Simulation summary

the aqueous oxidation of the Si-Ge bond of SiF3-Ge(SiH3)3 (a cluster model of SiGe) by peracetic acid, 3 further explicit waters, etchant at 1 mol/L, multistep oxidation by r2SCAN-D4/SMD//B3LYP-D4 (remark: this method missed its lab check; the change with temperature is unreliable; ωB97M-V's barriers for Ge and SiGe are far above those from measured etch rates) → log₁₀(k<sub>TST</sub>/s⁻¹) per bond (80 °C, [etchant] = 1 M) 5.9